Within r2SCAN molecular dynamics, the recoil ejection of Si(NH2) from the surface of Si(100)-(2×1), with one NH2 and one H on each dimer, and every NH2 on the same side of the row (1.18 nm² cell, 0 K, initial velocity along the outward normal given to the whole Si(NH2) unit, which is anchored by 3 Si-Si bonds and whose Si sits 2.25 Å below the top atom) (remark: not checked against measurements) is found to have an outward translational energy of desorbed Si(NH2) (estimated, 8.5 eV recoil) of 0.23 eV and an outward translational energy of desorbed Si(NH2) (estimated, 8.967 eV recoil) of 0.83 eV.